Se incorporated on the O sublattice in bixbyite In2O3 (net spin 1 μB at charge +3 and 0 μB at charge +2, in a metastable form at charge +2) was studied in hybrid DFT (HSE06) (remark: it has rearranged away from the named sites; one charge is never the lowest (negative U); such barriers missed their lab check, and real ones can be far lower), where its nonradiative electron capture barrier in the Marcus approximation, charge state +3 before capture equals 0.02 eV.